DFT results

compound	symmetry	system	method	result
tetragonal ScRh2CoC (scandium rhodium cobalt carbide)	P4/mmm, no. 123	Ni_Co, 1-in-6 replacement	GGA-PBEsol	average DOS within approximately ±0.4 eV of the Fermi level 0.409 states/eV per atom
tetragonal YAu2Si2 (yttrium gold silicide)	I4/mmm, no. 139	Al_Si, 1-in-10 replacement	DFT-LDA	average DOS within approximately ±0.4 eV of the Fermi level 0.266 states/eV per atom
orthorhombic MoNiGe (molybdenum nickel germanide)	Pnma, no. 62	-	r²SCAN	average DOS within approximately ±0.4 eV of the Fermi level 0.649 states/eV per atom
Co4InO8	F-43m	-	GGA-PBEsol	average DOS within approximately ±0.4 eV of the Fermi level 0.863 states/eV per atom; spin polarisation in the vicinity of the Fermi level -30.26 %; largest atomic spin magnetic moment 0.200 Bohr magnetons